Simulation summary

Calculations on B₂LaNRh₂ (I4/mmm, #139) with r²SCAN yield a shear modulus of 87 GPa and a Young's modulus of 228 GPa.